## V_O in a-In-Ga-Zn-O (In:Ga:Zn = 3:2:1), number of atoms: 174, sample index: 2
DD-PBE0 + transition-state theory with r2SCAN prefactors results
remark: a learned potential made the glass; not checked against measurements; corrected for the glass's own relaxation
log10 of the diffusivity's Arrhenius prefactor in cm²/s (charge +2, 100 to 400 °C): -0.7

## interstitial H in amorphous In-Ga-Zn oxide (In:Ga:Zn = 2:1:3), 162-atom sample no. 3
DD-PBE0 + transition-state theory with r2SCAN prefactors results
remark: a learned potential made the glass; the activation energy is too high, to judge by measurements
log10 of the diffusivity's Arrhenius prefactor in cm²/s (charge +1, 100 to 400 °C): -0.9

## oxygen vacancy in amorphous In–Zn–O (In:Zn = 5:1), number of atoms: 174, sample index: 7
HSE06 (relaxed in HSE06) + transition-state theory with r2SCAN prefactors results
remark: a learned potential made the glass; not checked against measurements; corrected for the glass's own relaxation
log10 of the diffusivity's Arrhenius prefactor in cm²/s (charge +2, 100 to 400 °C): -1.4